Crystal  Symmetry  Case  Theory  Remark  Result
A-type Y2O3  P-3m1  Nb substituting for Y, 1 in 18  HSE06  doubtful: it includes the strain energy of another functional's geometry  energy of substitution 4.50 eV
Na2TlPO4  I-42m, no. 121  (100) facet, 5.6 Å slab  PBEsol  -  EA 2.29 eV
Ta2Nb2TiC5  R3m, no. 160  neutral missing C atom (next to 3 Nb and 3 Ti), pure-element reservoirs, 40-atom supercell  HSE06  doubtful: it includes the strain energy of another functional's geometry  ΔE_f 0.65 eV
TiV2MoO10  P4  neutral V vacancy, 28-atom cell  LDA  doubtful: differences from other cells or methods may come from unequal k-meshes, smearings or other settings  largest local magnetic moment (spin contribution) 0.442 μB
MgPd6Zn5  Cmmm, no. 65  -  r2SCAN+D3(BJ)  -  E_f -0.63 eV per atom
TaMoRu5Co  I4mm, no. 107  -  r2SCAN  -  E_f -0.07 eV per atom
K2Cd2SSe2  C2/m, no. 12  -  OFR2  -  CBM effective mass 0.22 mₑ
LiLa2AgO2Se2  P-4m2, no. 115  -  r2SCAN  -  theoretical bandgap 2.50 eV
K2Na3AuO4  C2/m, no. 12  Rb at the K position, site fraction 1/6  SOGGA  -  theoretical max. energy gap near E_F 1.675 eV; theoretical HOMO-LUMO energy gap ΔE_HL 1.675 eV
Cu2CdSnSSe3  Cm  -  HSE06  -  theoretical HOMO-LUMO energy gap ΔE_HL 0.819 eV
GeBiSbTe4  Pm  sheet, 2 layers  HSE06  doubtful  work function Φ 5.49 eV
Cu8Al3  C2/m, no. 12  (100) facet, 8.0 Å slab  PBEsol  -  γ_surf 1.97 J/m²